With DFT-LDA, we obtain for rutile ruthenium(IV) oxide (+4.5% shear strain between [110] and [001]) an electronic DOS in a window of about ±0.2 eV centered on the Fermi energy of 0.611 states/eV per atom, a strain energy of 7.500 meV/atom and a shear stress of 5.301 GPa.